Compound, Case, Functional, max. harmonic vib. freq. of the guest (frozen host) [1/cm], Harmonic frequency of the adsorbate's 2nd highest mode (frozen substrate) [1/cm], Harmonic wavenumber ν̃ of the 3rd highest guest mode (rigid sheet) [1/cm]
"one S atom on free-standing monolayer 1H-WS2 with two S vacancies, one in each face and as close as they can be", position: landing site, r²SCAN+rVV10, 382, 341, 330
"single B atom on free-standing monolayer hexagonal BN with a one-ring nanopore of six missing atoms, rimmed by 6 atoms each with one H", position: landing site, r²SCAN+rVV10, 644, 452, 230